DFT results

At the a collision-limit estimate on ωB97M-V//PBE0-D3(BJ) level, the gas-phase reaction LaCp2(NH2) → LaCp2 + NH2 (remark: not checked against measurements) shows an upper-limit estimate of log10(k_∞ / s⁻¹) at T = 200 °C of -28.1, an upper-limit estimate of log10(k_∞ / s⁻¹) at T = 300 °C of -20.4 and an upper-limit estimate of log10(k_∞ / s⁻¹) at T = 400 °C of -14.9.
At the DFT (r2SCAN) level, interstitial Cl in scandium trialuminide [Pm-3m] (most favorable site, Cl coordination: 4 Al + 2 Sc, host Al off-lattice) (remark: rough, from a coarse k-mesh) shows a relaxation volume of 30.2 Å3.
At the DFT (r2SCAN) level, an interstitial N2 molecule in amorphous InGaZnO4 (at a site beside a void where it rests at charge 0 as an N2 molecule, with N bonded to no metal, and N bonded to no metal, Fermi level at the conduction band minimum, against N2 gas) (remark: a learned potential made the glass; not checked against measurements; without dispersion; one site in one model) shows a formation energy in charge state 0 of 0.58 eV.
At the r2SCAN+rVV10 level, Zn/Si co-doped rocksalt AlN with 4.17% Zn and 4.17% Si on the cation sites (fully relaxed Al44Zn2Si2N48 supercell, one special quasi-random structure) (remark: the same calculation in HSE06 missed its lab check) shows a calculated band gap E_g (counting any defect levels) of 4.5 eV.
According to DFT (PBEsol), Co substituting for Cu at the (112)[1-10] symmetric tilt grain boundary in θ-CuAl2 (one solute atom per 0.83 nm²) (remark: not checked against measurements; the fracture surfaces are metastable) has a free-surface minus interface segregation energy per solute atom (Rice-Wang, negative = embrittling), with the most stable site on either fracture surface of 0.55 eV.
At the DD-PBE0 on HSE06 geometries level, a vacancy of Ge next to interstitial H in rutile GeO2 [P42/mnm] (charge -2, spin 1/2, about Cs symmetry, nucleus: O with 3 Ge at 1.87 to 1.91 Å, 2.66 Å from the atom with the most spin, mean of 2 alike) shows an isotropic ¹⁷O hyperfine constant A_iso of -4.03 MHz, an A_dip(¹⁷O) (A∥ = A_iso + 2A_dip) of -3.76 MHz, a ¹⁷O quadrupole coupling constant of 7.65 MHz and a local spin population from Voronoi analysis of 0.018 electrons.
According to scalar-relativistic r2SCAN, the Br + W system (two neutral atoms in free space) (positive sign corresponds to δ+ on W, lowest electronic state obtained) has a dipole moment at a separation of 1.4 Å of -0.38 D, a dipole moment at a separation of 1.5 Å of -0.24 D, a dipole moment at a separation of 1.6 Å of -0.05 D, a dipole moment at a separation of 1.8 Å of 0.56 D, a dipole moment at a separation of 2 Å of 1.19 D and a dipole moment at a separation of 2.2 Å of 1.99 D.
According to transition-state theory on optB88-vdW//r2SCAN+rVV10, the reaction [C6H6N]* + MoCl5 → Cl* + [C6H6N]MoCl4 at a full inhibitor layer of aniline (bound by aniline + OH* → C6H6N* + H2O; 2.7 per nm²) on amorphous TiO2 film surface with an areal OH density of 4.1/nm² (1.46 nm² supercell, gas pressure 10 Pa) (remark: not checked against measurements; in the adsorbed product the ligand only bridges to the surface; one patch of a glass that a learned potential made; with estimated vibrations) has a decadic logarithm of the rate constant for release of the gaseous product from the surface in s⁻¹ at 400 °C of 12.3.
According to HSEsol, a substitutional Pt impurity at the Si site in quartz (silica) [P3221] (lowest-energy configuration for each charge state) (remark: a doubtful state; depends on the cell's size; not checked against measurements) has a pressure derivative of the (0/-1) level position above the valence-band maximum of 73 meV/GPa and a d(E_C − E_T)/dp, 0/-1 level of 31 meV/GPa.
According to LAK, Zr5Te4 (zirconium telluride) [I4/m] (after r2SCAN structural relaxation) has an areal ballistic conductance for transport normal to the (001) plane of 0.291 ×10¹⁵ S/m², an areal ballistic conductance for transport normal to the (100) plane of 0.303 ×10¹⁵ S/m², an areal ballistic conductance for transport normal to the (110) plane of 0.300 ×10¹⁵ S/m², an areal ballistic conductance for transport normal to the (101) plane of 0.290 ×10¹⁵ S/m² and an areal ballistic conductance for transport normal to the (111) plane of 0.290 ×10¹⁵ S/m².
According to optB88-vdW//rev-vdW-DF2, the surface reaction RuO2_ads → RuO_ads + O_ads on Ru(0001) with 5.9 × 10¹⁴ cm⁻² of preadsorbed N (simulation cell of 1.02 nm² in the surface plane) (remark: the same calculation in rev-vdW-DF2 missed its lab check on clean surfaces' barriers; any barrier to entering the layer is left out) has an E_TS relative to the gas-phase reactant of -3.53 eV.
According to PBEsol ΔSCF on r2SCAN+rVV10 geometries, a surface Zr atom (bonded to 6 O, and to N of the adsorbate; 1.2 Å below the adsorbate-free surface's top heavy atom) beside the adsorbed product of the step (O)2Zr(NMe2)2* + H2O → (O)2Zr(NMe2)(OH)* + HNMe2 (earlier: Zr(NMe2)4 binds at O-H and loses NMe2 as HNMe2, then the grafted group loses NMe2 as HNMe2 to another O-H) on hydroxylated monoclinic ZrO2(-111) surface (4.5 bridging OH/nm²) (θ = 0.75 nm⁻²) (remark: its lab check passed, but had no case like this; the product may have lower forms; less sure for a transition metal in a compound) has a Zr 3d5/2 binding energy shift relative to the substrate peak of 0.01 eV.
At the ωB97M-V//ωB97X-D3(BJ) level, gaseous GaMe(OSiMe3) (name: methyl(trimethylsiloxo)gallium) shows a Ga 4s character of the added electron's orbital in the geometry-optimised anion of 32 %, a Ga 4p character of the added electron's orbital in the geometry-optimised anion of 27 %, a C 2p character of the added electron's orbital in the geometry-optimised anion of 19 %, an O 2p character of the added electron's orbital in the geometry-optimised anion of 7 %, a C 2s character of the added electron's orbital in the geometry-optimised anion of 4 % and a proportion of the added electron's orbital lying outside the occupied shells of the free atoms at the optimized anion geometry of 7 %.
At the r2SCAN + transition-state theory with r2SCAN vibrations level, Cu on Al's site paired with one Al vacancy in Cu2Al3 [P-3m1] (remark: this method missed its lab check on diffusion in compounds; its lowest form is Cu vacancy plus 2 × Cu on Al's site; a lower path may exist) shows a lg D of the migrating defect in the [001] direction (c axis), D in cm² s⁻¹, 300 °C of -12.2.
At the r2SCAN+rVV10 level, a full inhibitor layer of acetylacetone (enol) (bound by Hacac + OH* → C5H7O2* + H2O) on amorphous Ta2O5 with 4.7 OH per nm² (1.27 nm² cell, 3.1 molecules per nm²) (remark: one patch of a glass that a learned potential made; the slab has a lower form) shows a maximum pinhole diameter after loss of the most weakly bound molecule of 5.3 Å, a van der Waals surface coverage of 0.85, a diameter of the widest gap between adsorbed molecules of 3.1 Å and an average layer height above the surface, taken at the molecules' uppermost atoms of 3.5 Å.
At the ωB97M-V without VV10//ωB97X-D3(BJ) level, gaseous GeCl2(NH2)2 (name: diaminodichlorogermane) (remark: not checked against measurements) shows an isotropic static electronic polarizability of 11.2 Å3.
According to DFT (r2SCAN), sulfur substituted for silicon at the (112)[1-10] symmetrical tilt grain boundary in C11b-structured MoSi2 (Γ = 1/0.82 atoms/nm²) (remark: not checked against measurements) has a free-surface minus interface segregation energy per solute atom (Rice-Wang, negative = embrittling), with the most stable site on either fracture surface of -2.02 eV, a Δ(2γ_int), solute at its most stable site on either fracture surface of -0.40 J/m^2 and a ΔE_seg,surf vs substitutional site in bulk MoSi2, most stable site on either fracture surface, negative if bound of -3.12 eV.
At the rev-vdW-DF2 level, ClF3 on unpassivated, bare W(110) (coverage 0.88 per nm², reacted: split into Cl (on W) and 3 × F (on W), 3 Cl-F bonds opened) (remark: the same calculation in r2SCAN+rVV10 missed its lab check) shows an energy of reactive adsorption from the gas phase, negative for exothermic adsorption of -12.27 eV.
At the LAK ΔSCF on r2SCAN geometries level, an In atom (neighbours O at 2.06, 2.12, 2.15, 2.17 and 2.23 Å; nearest metal In at 3.16 Å; 3.5 Å from the defect) at interstitial H (charge +1; as a hydroxyl; nearest metals In at 2.6 Å, In at 2.6 Å, In at 2.7 Å, In at 3.2 Å and In at 3.5 Å) in amorphous mixed oxide of indium, gallium and zinc in the atomic proportions 4:1:1 (remark: not checked against measurements; a learned potential made the glass; the structure isn't a minimum in HSE06; without the cell's charged background, about 0.2 eV higher per unit of positive charge) shows an In 3d BE shift vs. mean In BE of the defect-free film of 0.12 eV.
According to DFT (r2SCAN), oxygen vacancy in amorphous In–Zn–O (In:Zn = 1:5) (sample average) (remark: a learned potential made the glass; not checked against measurements; the RPA puts such levels lower in energy; some of its traps are shallow in r2SCAN, and may ionise in a larger cell) has a (+2/0) charge transition level below the conduction band minimum, between the most stable site of each charge state of -0.55 eV.
According to r2SCAN on HSE06 geometries, interstitial Co in 4H-silicon carbide (4H polytype, charge +1, spin 1, about C3v symmetry, nucleus: C with 4 Si at 1.89 to 1.95 Å and 1 Co at 2.29 Å, 2.29 Å from the atom with the most spin, mean of 3 alike) has a local spin population from Voronoi analysis of 0.049 electrons.
At the RPBE ΔSCF on r2SCAN+rVV10 geometries level, a surface Ti atom (bonded to 5 N, and to Cl of the adsorbate; level with the adsorbate-free surface's top heavy atom; one of 4 alike) beside intact adsorbed MoCl5 on clean TiN(100) (θ = 0.86 nm⁻²) (remark: its lab check passed, but had no case like this; may be in another magnetic state; its calibration, in a metal, may not carry over; may include a change of magnetic state) shows a Ti 2p3/2 core-level binding energy (CLBE, Fermi-level reference, aligned to one measured peak) of 454.71 eV.
According to ωB97M-V/SMD//B3LYP-D4, the solution-phase reaction SiH2(NH2)(NHSiH3) + H3PO4 → P(O)(OH)2(OSiH2NH2) + SiH3(NH2) (solvent: water) (solutes in molecular (undissociated) form, 1 M in pure water, implicit solvation only) (remark: checked against only a few measurements) has a Gibbs free energy of reaction at 25 °C of -42.9 kJ mol⁻¹ and an electronic energy of reaction of -56.5 kJ mol⁻¹.
At the r2SCAN+rVV10 level, a free-standing (10-10) film of 6 cation layers cut from wurtzite (P63mc) AlN (2×1 cell, with 1 NH3 taken up on each face per 31 Å² cell) (remark: not checked against measurements) shows an effective coordination number in cation layer 1 from the surface, averaged over both faces of 3.8, an effective coordination number in cation layer 2 from the surface, averaged over both faces of 4.0 and an effective coordination number in cation layer 3 from the surface, averaged over both faces of 4.0.
According to rev-vdW-DF2, the reaction HCHO* → CH2* + O* on Al-terminated Al3Ta(110) has a C–O distance in the transition state, breaking bond of 1.98 Å, a TS imaginary mode frequency with a frozen slab (absolute value) of 358 cm^-1, a net adsorbate charge at the transition state from Bader analysis of -1.87 e and a ZPE correction to the forward barrier of -0.06 eV.
According to PBE0-D3(BJ), the gas-phase reaction ZnCl(NSi2H6) → ZnCl + NSi2H6 (NSi2H6: disilylamido) has a reactant Zn-N distance to the leaving group of 1.810 Å, a total Mayer-Wiberg bond order to the leaving ligand of 0.46, a k_rel (relaxed force constant) of the bond undergoing dissociation of 329 N/m, a sum of Bader atomic charges over the leaving ligand in the reactant of -0.55 e and an unrelaxed electronic dissociation energy of 377 kJ mol⁻¹.
At the scalar-relativistic MP2 level, an isolated pair of neutral S and Zn atoms (lowest electronic state found, relative to the separate atoms) (remark: not checked against measurements) shows a pair interaction energy at an interatomic distance of 0.2 Å of 9094.8 eV, a pair interaction energy at an interatomic distance of 0.25 Å of 5679.8 eV, a pair interaction energy at an interatomic distance of 0.3 Å of 3684.0 eV, a pair interaction energy at an interatomic distance of 0.35 Å of 2471.5 eV, a pair interaction energy at an interatomic distance of 0.4 Å of 1725.3 eV and a pair interaction energy at an interatomic distance of 0.45 Å of 1251.3 eV.
According to B2GP-PLYP-D3(BJ)//ωB97X-D3(BJ), the gas-phase reaction e + MoOF2 → MoOF + F⁺ + 2e (remark: not checked against measurements) has a thermodynamic threshold (T = 0 K) of 22.91 eV.
At the r2SCAN+rVV10//rev-vdW-DF2 level, Rh adatoms on a Rh(111) slab (simulation cell of 1.01 nm² in the surface plane) (remark: not checked against measurements; lies above a mixture of thinner and denser layers in rev-vdW-DF2; the slab's lower magnetic state isn't used) shows an average formation energy per adsorbed species at 4.0 per square nanometre, referred to solid rhodium of 1.01 eV, an average formation energy per adsorbed species at 6.0 per square nanometre, referred to solid rhodium of 0.79 eV, an average formation energy per adsorbed species at 7.9 per square nanometre, referred to solid rhodium of 0.56 eV, an average formation energy per adsorbed species at 9.9 per square nanometre, referred to solid rhodium of 0.46 eV, an average formation energy per adsorbed species at 11.9 per square nanometre, referred to solid rhodium of 0.30 eV and an average formation energy per adsorbed species at 13.9 per square nanometre, referred to solid rhodium of 0.17 eV.
At the DD-PBE0 on HSE06 geometries level, a F–N defect pair (F_i–N_O) in bixbyite indium oxide [Ia-3] (charge -1, spin 1/2, about C1 symmetry, nucleus: In with 5 O at 2.14 to 2.29 Å and 1 N at 2.18 Å, 2.18 Å from the atom with the most spin) (remark: a lower, rearranged state exists) shows a local spin population from Voronoi analysis of -0.005 electrons.
According to RPBE, tantalum nitride [P-6m2] (WC-type phase, biaxial tension in (11-20), ε_xx = ε_yy, σ_zz = 0, z normal to the plane) (remark: not checked against measurements) has an ideal biaxial strength (first maximum of the true stress) of 46.5 GPa and a biaxial engineering strain at peak stress of 12 %.
At the ωB97M-V without VV10//ωB97X-D3(BJ) level, gaseous WPhCl5 (name: pentachloro(phenyl)tungsten) shows a dipole moment of 2.67 D.